Computed values

At the r2SCAN+rVV10 level, GeAs$_{2}$ (Pbam, #55) shows a germanium 4s occupation number per atom of 1.4, a centroid of the occupied Ge 4s PDOS (E$_{VBM}$ = 0) of -9.08 eV, a germanium 4p occupation number per atom of 2.5, an arsenic 4s occupation number per atom of 1.7, a centroid of the occupied As 4s PDOS (E$_{VBM}$ = 0) of -10.46 eV and an arsenic 4p occupation number per atom of 3.3.